Calculated properties

HfHO (P-4m2) by DFT (r2SCAN) => G 76 GPa, tensile modulus 200 GPa
Sr2Mn2NCl5 (P-421m) by r²SCAN+U+rVV10 => ΔHf -2.0 eV per atom
Zr3MoN5 (P21/m) by r²SCAN+rVV10 => ΔHf -1.6 eV per atom
(130)-oriented BaPd5Bi3 surface (Cmcm) by DFT (r2SCAN) => work function 3.9 eV
Ti4Fe8Sn3Sb (Pm-3m) by DFT (r2SCAN) => net spin moment 0.0 μB/atom
NbVSe6 (Pm) by r²SCAN+rVV10 => calculated bandgap energy 0.0 eV
PdVF5 (P42/mnm) by r²SCAN+U => net spin moment 0.0 μB/atom
MnInAl2 (P4/nmm) by DFT (r2SCAN) (remark: the magnetic order is undecided) => maximum local magnetic moment 3.27 μB, spontaneous magnetization 0.04 T, absolute spin polarisation at the Fermi level 0.00 %, lowest energy among non-FM spin configurations, referenced to FM -25 meV per magnetic atom
Pd3Cd (P63/mmc) by DFT (r2SCAN) => net spin moment 0.0 μB/atom
LaIrSi (P213) by revTPSS => net spin moment 0.0 μB/atom
YAgOTe (P4/nmm) by hybrid DFT (HSE06) => calculated minimum direct band gap 2.17 eV, calculated band gap including spin-orbit coupling 1.92 eV
PuNi3-type ThFe3 (R-3m) by r²SCAN with spin-orbit coupling in second variation => orbital moment mL of the most magnetic atom calculated with r²SCAN 0.005 μB
MoGa2Si (P21/c) by DFT (r2SCAN) => density 5.94 g cm⁻³, energy relative to competing phases 265 meV/atom, cohesive energy 4.02 eV per atom, density of states at the Fermi energy 0.29 per eV per atom
Y2Te2S (Fddd) by r²SCAN+rVV10 => density 4.97 g cm⁻³, energy relative to competing phases 25 meV/atom, cohesive energy 5.26 eV per atom
Ti4Mn2Ge5 (Ibam), double counting: fixed, bands: pbesol, kelvin: 600 by PBEsol+DMFT at 600 K with a fixed double counting => minimum of the magnetic-ion character at the VBM and at the CBM (DMFT, 0 if gapless or if the gap is set by a wide band) 0.00 %
Ti3VN4 (I4/mmm) by DFT (r2SCAN) => density 5.54 g cm⁻³, energy relative to competing phases 16 meV/atom, cohesive energy 6.52 eV per atom, density of states at the Fermi energy 0.46 per eV per atom
(321)-oriented Th3P4-type Th3As4 surface by r²SCAN+rVV10 => E_surf 1.4 J m-2
SiO2 (I-42d), (101) surface by DFT (r2SCAN) (remark: may be polar) => E_surf 1.6 J m-2; vs experimental value: SiO2 (amorphous): mean surface energy = 0.26 J/m² (296 K, total surface energy, anhydrous, heat of solution)
LiVTe2 (C2/m) by DFT (r2SCAN) => maximum local magnetic moment 2.14 μB, spontaneous magnetization 0.25 T, absolute spin polarisation at the Fermi level 82 %, lowest energy among non-FM spin configurations, referenced to FM 8 meV per magnetic atom
CuCd3(O2)4 (P-1) by r²SCAN+U => net spin moment 0.0 μB/atom
Sc3Zr3IrSb2 (P-62m) by DFT-PBEsol => volume per atom 22 Å³ per atom
half-Heusler TiPtSb by r²SCAN+rVV10 => calculated bandgap energy 0.0 eV
La2MgGeO6 (P-1) by DFT (r2SCAN) => volume per atom 12 Å³ per atom
Mn5Cu3 (P4/mmm) by DFT (r2SCAN) => density 7.23 g cm⁻³, energy relative to competing phases 94 meV/atom, cohesive energy 3.50 eV per atom, density of states at the Fermi energy 0.48 per eV per atom
NbO2F (Cc) by DFT (r2SCAN) => net spin moment 0.0 μB/atom
RuVO5 (P4/nmm) by r²SCAN+rVV10 => maximum local magnetic moment 0.31 μB, spontaneous magnetization 0.10 T, absolute spin polarisation at the Fermi level 59 %, lowest energy among non-FM spin configurations, referenced to FM 7 meV per magnetic atom
W3Co2Al (P21/m) by DFT (r2SCAN) (remark: the magnetic order is undecided) => net spin moment 0.3 μB/atom
Cd4Nb2O9 (P-3c1) by DFT (r2SCAN) => B0 149 GPa
ZnMn2SiS5 (Cmm2) by r²SCAN+rVV10 => volume per atom 21 Å³ per atom
Nb3N2 (P-31m) by DFT (r2SCAN) => volume per atom 12 Å³ per atom
Pt4Si (I4/mmm) by DFT (r2SCAN) => volume per atom 15 Å³ per atom
BaLa5Ir3 (P21/m) by DFT (r2SCAN) => ΔHf -0.6 eV per atom